compound; system; theory; remark; transition level above valence band of 4H-SiC (-1/-2) [eV]
N on Si's site with added H near the interface of nitrided SiO2 on 4H-SiC(11-20); 2.3 Å into the 4H-SiC from interface 1; r2SCAN; "one site in one model; a metastable level in HSE06; the same calculation in HSE06 missed its lab check"; 2.53